DFT results

r2SCAN+rVV10 predicts that magnesium iodide (MgI2) [R-3m] has a formation energy from the elements of -1.2 eV atom⁻¹. Experiment gives MgI2 (P-3m1) a formation enthalpy of -84.8 kcal/mol. DFT-r2SCAN gives Cs1 La1 O3 Pd1 [C2/m] a mean net atomic charge of Cs from Bader analysis of 0.80 e, a mean net atomic charge of La from Bader analysis of 2.10 e, a mean net atomic charge of Pd from Bader analysis of 0.75 e and a mean net atomic charge of O from Bader analysis of -1.22 e. r2SCAN+rVV10 gives indium(I) bromide (InBr) [I41/amd] a conduction-band density-of-states effective mass of 0.69 m0, an electron effective density of states (Nc) at 300 K of 1.4e+19 cm^-3, a gap to the next-higher conduction band of 1.05 eV, a m_h of 0.38 m0, a m_dh* of 1.5 m0 and a VB effective density of states at 300 K of 4.4e+19 cm^-3. r2SCAN+rVV10 gives Br4 Cs1 In2 [C2] a Br 4p-band center vs. VBM (occupied states) of -2.63 eV. DFT-r2SCAN predicts that La2Ni3RhAs4 [P-4m2] has a saturation magnetization of 0.076 T and a spin polarisation at the Fermi level of -11 %. r2SCAN+rVV10 gives C45H27EuO6 [P1] an average volume per atom of 10 Å3/atom. DFT-r2SCAN gives Bi2 Fe1 Sc6 [P-62m] an absorptive part of the interband relative permittivity at 0.5 eV of 40, an absorptive part of the interband relative permittivity at 0.75 eV of 33, an absorptive part of the interband relative permittivity at 1 eV of 29, an absorptive part of the interband relative permittivity at 1.25 eV of 22, an absorptive part of the interband relative permittivity at 1.5 eV of 20 and an absorptive part of the interband relative permittivity at 2 eV of 15. r2SCAN+rVV10 predicts that La8As4P3S [R-3m] has a wavelength of the reflectance dip of 480 nm and a reflectivity at the dip of 29 %. DFT-r2SCAN predicts that In1 La4 O1 Sn1 [Cmcm] has an indium 5p occupation number per atom of 2.3, a DOS-weighted average of E − E_F over occupied In 5p states of -1.17 eV, a tin 5s occupation number per atom of 1.4, a DOS-weighted average of E − E_F over occupied Sn 5s states of -7.02 eV, a tin 5p occupation number per atom of 3.1 and a DOS-weighted average of E − E_F over occupied Sn 5p states of -1.64 eV. DFT-r2SCAN predicts that Nb8PdGe2Sb4 [I-42m] has a magnitude of e²qQ/h at the Pd site of 14.2 MHz, a highest Pd NQR frequency of 4.25 MHz, a main component V_zz of the EFG tensor at Ge of 10.0 ×10²¹ V/m², an EFG asymmetry parameter η at the Ge site of 0.17, a magnitude of e²qQ/h at the Ge site of 47.4 MHz and a highest Ge NQR frequency of 7.88 MHz. DFT-r2SCAN gives Al3 Ca1 Eu1 O7 [P21] a mean Ca Bader volume of 12.7 Å^3, a mean Eu Bader volume of 15.4 Å^3, a mean Al Bader volume of 3.4 Å^3 and a mean O Bader volume of 16.2 Å^3. DFT-r2SCAN predicts that Mg6 Ni5 [Immm] has an absorptive part of the interband relative permittivity at 3 eV of 18 and an absorptive part of the interband relative permittivity at 5 eV of 3.2. r2SCAN+rVV10 gives C10H24AlNO [P-1] a main component V_zz of the EFG tensor at N of -15.0 ×10²¹ V/m², an EFG asymmetry parameter η at the N site of 0.84, a magnitude of e²qQ/h at the N site of 7.40 MHz, a highest N NQR frequency of 7.09 MHz, a main component V_zz of the EFG tensor at Al of 6.42 ×10²¹ V/m² and an EFG asymmetry parameter η at the Al site of 0.91. DFT-r2SCAN gives Au1 Ge1 Ho1 [P63mc] a plasma frequency ω_p of 1.18 eV, a √⟨v_F²⟩ of 3.07 ×10⁵ m/s, a resistivity–mean free path product (ρλ) of 155 ×10⁻¹⁶ Ω m², a minimum unscreened plasma frequency of 0.81 eV, a maximum plasma energy ħω_p of 1.32 eV and a ρλ product along the best axis of 127 ×10⁻¹⁶ Ω m². DFT-r2SCAN gives Ga2 Mg3 Y3 Zn1 [P-62m] a K_0 of 63 GPa. r2SCAN shifted to the HSE06 gap+SOC gives Na4HgI4 [I4/m] a refractive index perpendicular to the c axis at 589 nm of 1.94 and a refractive index for 589 nm light polarised parallel to the c-axis of 1.91.